DFT results

Formula, System, Theory, Rise of the Ti (at 10.02 fs) [Å], Rise of the Ti (at 21.41 fs) [Å], Rise of the Ti (at 34.43 fs) [Å], Rise of the Ti (at 47.39 fs) [Å], Rise of the Ti (at 67.04 fs) [Å], Rise of the Ti (at 86.69 fs) [Å]
"initially bare TiN(100), then modified (N replaced by O: 8.4 per nm²)", "recoil ejection of Ti from the surface, kick along the outward normal to the Ti atom, which has 2 Ti-N and 3 Ti-O bonds to the surface and lies 0.36 Å below the highest atom, 0.71 nm² cell at 0 K, one trajectory after a recoil of 6.922 eV", r²SCAN molecular dynamics, 0.52, 1.05, 1.58, 2.02, 2.57, 3.01